Calculated properties

crystal, space group, system, theory, specific surface energy [J/m^2]
NpP, Fm-3m, "(100) facet, NpP termination above NpP", DFT-r2SCAN, 0.9
LaFe2Si2, I4/mmm, "(101) facet, Si termination above Fe", DFT-r2SCAN, 1.6
Ba4Mg(CN2)4F2, P2_1/c, "(010) facet, half a plane of N termination above 2 Ba", DFT-r2SCAN, 0.7
LiBiF6, R-3, "(10-14) facet, half a plane of F termination above half a plane of F and LiBiF2", DFT-r2SCAN, 0.2
Ti6O2N, P-31m, "(10-10) facet, Ti2O termination above Ti2N", DFT-r2SCAN, 2.1
half-Heusler TiPtSn, F-43m, "(110) surface, ending in TiPtSn over TiPtSn", DFT-r2SCAN, 1.9
Ce2O2Te, I4/mmm, "(103) surface, ending in O over Ce", DFT-r2SCAN, 0.7
BaSn2S5, Pccn, "(001) facet, Ba termination above 3 S", r2SCAN+rVV10, 0.4
Ag2SiO3, P2_12_12_1, "(011) facet, half a plane of Ag termination above Ag", DFT-r2SCAN, 0.7
CaNbF7, P21/m, "(010) surface, ending in F over F and CaNbF3", DFT-r2SCAN, 0.2
Pd2Te3, P-3m1, "(10-10) facet, 3 Te termination above 4 Pd", r2SCAN+rVV10, 0.7
BaNb2O3(PO4)2, R-3c, "(01-114) surface, ending in O over half a plane of O and O", DFT-r2SCAN, 0.8
monoclinic CuF2, -, "(100) facet, F termination above Cu", DFT-r2SCAN, 0.3
Sc4TeS2, Cmcm, "(130) facet, Te termination above Sc", DFT-r2SCAN, 0.7
alpha-cristobalite GeO2, P4_12_12, "(100) facet, GeO termination above O", DFT-r2SCAN, 1.1
PBr7, Pnma, "(111) facet, Br termination above Br and 2 Br", r2SCAN+rVV10, 0.2
Zr3TiN4, R-3m, "(01-18) facet, Zr3TiN4 termination above Zr3TiN4", DFT-r2SCAN, 1.5
FeIr2, Cmcm, "(021) surface, ending in Fe over Ir", DFT-r2SCAN, 2.5
Ba3O2S, P-3m1, "(10-11) facet, half a plane of S termination above Ba", DFT-r2SCAN, 0.5
EuAuSb, P6_3/mmc, "(10-10) facet, Au (out of AuSb) termination above Sb (out of AuSb) and 2 Eu", r2SCAN+rVV10, 1.0
RhPS, Pca2_1, "(010) facet, S termination above Rh", DFT-r2SCAN, 0.9
LaNiP, P6_3/mmc, "(10-10) facet, half a plane of La termination above NiP", DFT-r2SCAN, 1.5
GeVO2, R-3m, "(10-11) surface, ending in half a plane of Ge over O", DFT-r2SCAN, 0.8
Sr4Nb2O9, P6_3/m, "(10-10) facet, 2 Sr (out of Sr2Nb2) termination above 2 O, O, O, 2 Nb (out of Sr2Nb2) and 2 O", DFT-r2SCAN, 1.0